First-principles data

At the r²SCAN level, interstitial Y in amorphous AlN (total charge +1, sample mean over the set of cells) (remark: a learned potential made the glass) shows a net spin moment (at the start of migration) of 0.0 μB, a distance from Y to its nearest atom (at the start of migration) of 2.26 Å and a strain energy of the glass (at the start of migration) of 7.05 eV.
At the HSE level, a near-interface carbon interstitial in Al2O3/4H-SiC(0001) (Al2O3/4H-SiC(000-1) C-face interface 2, 0.6 Å into the amorphous Al2O3, neighbours 1 C, 1 O at q = +2 and 1 Al, 1 C, 1 O at q = -4) (remark: one site in one model) shows a net spin moment (charge state +2) of 0.00 μB, a length of the C atom's shortest bond, to O (charge state +2) of 1.154 Å and an intrinsic atomic orbital (IAO) charge of the C atom (charge state +2) of 0.52 e.
According to HSE, a Ga dangling bond with three N back-bonds plus an added H atom near the interface between SiO2 and GaN(1-100) (0.7 Å from interface 2 on the GaN side) (remark: one site in one model) has a net spin moment (charge state 0) of 0.00 μB.
According to HSE, N-decorated O vacancy near the interface of amorphous ZrO2 on amorphous Al2O3 (distance from interface 1 into the amorphous Al2O3: 0.1 Å) (remark: one site in one model) has a net spin moment (charge state 0) of 1 μB, a length of the N atom's shortest bond, to Al (charge state 0) of 1.887 Å, an intrinsic atomic orbital (IAO) charge of the N atom (charge state 0) of -0.75 e and a largest Hirshfeld spin of one atom, on N (charge state 0) of 0.72 μB.
According to HSE, a Si dangling bond (backed by two Si and one O) with Sb in place of the Si near the interface of La-doped HfO2/SiO2 on Si(001) (0.4 Å from the bottom SiO2/Si(001) interface (interface 4), on the Si side) (remark: one site in one model) has a net spin moment (charge state 0) of 0.00 μB, a length of the Sb atom's shortest bond, to O (charge state 0) of 1.991 Å and an intrinsic atomic orbital (IAO) charge of the Sb atom (charge state 0) of 0.63 e.
According to HSE, interstitial H near the interface of Al2O3 on In0.5Ga0.5As(110) (8.0 Å into the In0.5Ga0.5As from interface 2, the lower (110) face of In0.5Ga0.5As against Al2O3, bonded to 1 As at charge +1, bonded to 1 Ga at charge -1) (remark: one site in one model) has a net spin moment (charge state 0) of 1 μB, a length of the H atom's shortest bond, to As (charge state 0) of 1.712 Å, an intrinsic atomic orbital (IAO) charge of the H atom (charge state 0) of -0.06 e and a largest Hirshfeld spin of one atom, on As (charge state 0) of 0.30 μB.
At the HSE level, V_In near the Al2O3/In-terminated InP(001) interface (9.4 Å into the InP from interface 2, the lower cation-terminated (001) face of InP against Al2O3, at a site bonded to 4 P) (remark: one site in one model; the defect moves or rebonds away from this site) shows a net spin moment (charge state -1) of 0.00 μB and a shortest distance across the vacancy, P-P (charge state -1) of 2.26 Å.
At the HSE level, a Ga dangling bond (backed by three N) with added NH2 near the interface of Si3N4 on the polar faces of Al0.25Ga0.75N (0.6 Å into the Al0.25Ga0.75N from interface 1, the metal face, (0001), of Al0.25Ga0.75N against Si3N4) (remark: one site in one model; the passivant also bonds to other atoms; its depth differs with its charge) shows a net spin moment (charge state 0) of 0.00 μB.
At the HSE level, a Si vacancy near the interface of nitrided SiO2 on Si(110) (depth 2.7 Å in Si (interface 1), site coordinated by 4 Si) (remark: one site in one model; its rebonding leaves an atom further out short of a bond) shows a net spin moment (charge state +2) of 0.00 μB and a shortest distance across the vacancy, Si-Si (charge state +2) of 2.37 Å.
At the HSE level, an O interstitial near the Al2SiO5/GaN(0001) interface (5.4 Å into the GaN from interface 2, the N face, (000-1), of GaN against Al2SiO5, bonded to 4 Ga at charge +2, bonded to 3 Ga at charge -2) (remark: one site in one model; the defect moves or rebonds away from this site) shows a net spin moment (charge state +2) of 2 μB, a length of the O atom's shortest bond, to Ga (charge state +2) of 1.952 Å, an intrinsic atomic orbital (IAO) charge of the O atom (charge state +2) of -0.70 e and a largest Hirshfeld spin of one atom, on N (charge state +2) of 0.73 μB.
According to HSE, Mo-site As in free-standing 2H-MoS2 single layer (remark: such sites, shapes and spins missed their lab check) has a net spin moment (charge -1) of 0.0 μB, a distance from the As atom to its nearest neighbour, S (charge -1) of 2.41 Å, a Bader charge of the As atom (charge -1) of 1.12 e, a net spin moment (charge -2) of 1 μB, a distance from the As atom to its nearest neighbour, S (charge -2) of 2.45 Å and a Bader charge of the As atom (charge -2) of 1.07 e.
According to HSE, an O vacancy near the interface of orthorhombic HfO2(100) on amorphous Al2O3 (0.1 Å into the amorphous Al2O3 from interface 2, at a site bonded to 2 Al + 2 Hf) (remark: one site in one model) has a net spin moment (charge state +1) of 1 μB, a shortest distance across the vacancy, Al-Hf (charge state +1) of 3.03 Å and a largest Hirshfeld spin of one atom, on Al (charge state +1) of 0.25 μB.
According to HSE, interstitial O near the a-HfO2/a-InGaZnO4 interface (6.9 Å from interface 2 inside amorphous InGaZnO4, coordinated by 1 In + 1 O + 1 Zn in the 0 charge state and by 1 Ga + 3 Zn in the -2 state) (remark: one site in one model) has a net spin moment (charge state -1) of 1 μB, a length of the O atom's shortest bond, to Zn (charge state -1) of 1.875 Å, an intrinsic atomic orbital (IAO) charge of the O atom (charge state -1) of -1.00 e and a largest Hirshfeld spin of one atom, on O (charge state -1) of 0.67 μB.
At the HSE06-D3(BJ) on r2SCAN+rVV10 geometries level, single N atom on free-standing h-BN (monolayer), divacancy (at the transition state for permeation) (remark: bonds of the sheet break open; the top is no saddle, but the path's highest minimum; changing places with one of the sheet's atoms may be far easier) shows a net spin moment of 1 μB, a size of the largest atomic moment that opposes the main one (in its PAW sphere) of 0.57 μB, a size of the largest atomic moment (in its PAW sphere) of 0.62 μB and a theoretical gap between the filled and empty levels at Γ (in a periodic sheet of 70 atoms) of 2.15 eV.
According to HSE06+D3(BJ), a near-interface O dangling-bond defect (O bonded to two Hf) with additional H in a-HfO2/monolayer WS2 (distance from interface 2 into the amorphous HfO2: 1.5 Å) (remark: one site in one model) has a net spin moment (charge state 0) of 0.00 μB.
At the HSE level, O interstitial near the o-HfO2(100)/a-SiO2 interface (0.5 Å inside amorphous SiO2 from interface 1, 1×Hf + 1×O bonding in charge state +1, 1×Hf + 1×Si in charge state -2) (remark: one site in one model) shows a net spin moment (charge state +1) of 1 μB, a length of the O atom's shortest bond, to O (charge state +1) of 1.308 Å, an intrinsic atomic orbital (IAO) charge of the O atom (charge state +1) of -0.09 e and a largest Hirshfeld spin of one atom, on O (charge state +1) of 0.63 μB.
According to HSE, an O vacancy near the interface of monoclinic ZrO2(001) on amorphous SiO2 (3.5 Å into the amorphous SiO2 from interface 2, at a site bonded to 2 Si) (remark: one site in one model) has a net spin moment (charge state +1) of 1 μB, a shortest distance across the vacancy, Si-Si (charge state +1) of 2.67 Å and a largest Hirshfeld spin of one atom, on Si (charge state +1) of 0.37 μB.
At the HSE level, N on O's site with added H near the interface of amorphous Al2O3 on amorphous In3GaZn2O8 (6.9 Å into the amorphous In3GaZn2O8 from interface 1) (remark: one site in one model; its depth differs with its charge) shows a net spin moment (charge state +5) of 1 μB and a largest Hirshfeld spin of one atom, on N (charge state +5) of 0.58 μB.
According to r²SCAN, an extra Ru atom in amorphous La2O3 (charge +4, mean over cells' lowest sites) (remark: a learned potential made the glass) has a net spin moment of 2.7 μB.
According to HSE, interstitial Li near the a-HfO2/a-In3GaZn2O8 interface (0.3 Å into the amorphous In3GaZn2O8 from interface 2, bonded to 4 O + 1 Zn at charge +1) (remark: one site in one model) has a net spin moment (charge state +1) of 0.00 μB, a length of the Li atom's shortest bond, to O (charge state +1) of 1.911 Å and an intrinsic atomic orbital (IAO) charge of the Li atom (charge state +1) of 0.73 e.
According to HSE, an N vacancy with added Cl near the interface of Si3N4 on Si(001) (0.1 Å into the Si from interface 1) (remark: one site in one model) has a net spin moment (charge state -1) of 1 μB, a length of the Cl atom's shortest bond, to Si (charge state -1) of 2.110 Å, an intrinsic atomic orbital (IAO) charge of the Cl atom (charge state -1) of -0.27 e and a largest Hirshfeld spin of one atom, on Si (charge state -1) of 0.42 μB.
According to HSE06+D3(BJ), an O vacancy with added F near the interface of amorphous Al2O3 on monolayer WSe2 (distance from interface 1 into the amorphous Al2O3: 1.7 Å) (remark: one site in one model) has a net spin moment (charge state -1) of 0.00 μB, a length of the F atom's shortest bond, to Al (charge state -1) of 1.740 Å and an intrinsic atomic orbital (IAO) charge of the F atom (charge state -1) of -0.49 e.
At the HSE level, interstitial N near the a-Al2O3/a-InGaZnO4 interface (1.1 Å into the amorphous InGaZnO4 from interface 1, bonded to 1 Ga + 2 O at charge +3, bonded to 1 Al + 1 Ga + 1 O + 1 Zn at charge -1) (remark: one site in one model) shows a net spin moment (charge state +3) of 0.00 μB, a length of the N atom's shortest bond, to O (charge state +3) of 1.198 Å and an intrinsic atomic orbital (IAO) charge of the N atom (charge state +3) of 0.39 e.
At the HSE level, an As vacancy near the interface of pseudomorphic In0.5Al0.5As on In0.5Ga0.5As(001) (0.7 Å into the In0.5Ga0.5As from interface 1, at a site bonded to 1 Al + 1 Ga + 2 In) (remark: one site in one model) shows a net spin moment (charge state 0) of 1 μB, a shortest distance across the vacancy, In-In (charge state 0) of 3.02 Å and a largest Hirshfeld spin of one atom, on Ga (charge state 0) of 0.34 μB.